Computed values

- P substituting for Al at the coincidence interface of Al-terminated θ-CuAl2(001) with two sheets of graphene, one solute atom per 1.08 nm², matched at 3:20 surface cells, rotated by 15°, graphene strained by 3.5% and -0.4%: r²SCAN+rVV10 (remark: not checked against measurements; an idealized interface, with no sites tried inside the graphene) bulk-to-free-surface segregation energy of a substitutional solute, bulk CuAl<sub>2</sub> to CuAl<sub>2</sub> fracture surface (negative ⇒ segregation favoured) -0.66 eV
- Cl substituting for Cu at the coincidence interface of Al-terminated θ-CuAl2(001) with Ti(0001), one solute atom per 1.08 nm², matched at 3:15 surface cells, rotated by 15°, Ti strained by 0.1% and -3.6%: r2SCAN meta-GGA (remark: not checked against measurements; an idealized interface, with no sites tried inside the Ti; the partner has distorted; the host has moments that may be an artifact; the interface was relaxed in a higher electronic state; the conductor would break within itself first) free-surface segregation energy from a substitutional site in bulk CuAl2 (negative if bound) (solute on the Ti fracture surface) -5.01 eV